Simulation summary

## Zr-Zn-In compound Zr2Zn2In (space group Cmmm)
r2SCAN results
lightness in the CIE L*a*b* color space: 76
color coordinate a*: 1
CIE b*: 0.00
colour coordinate C* (CIELAB): 1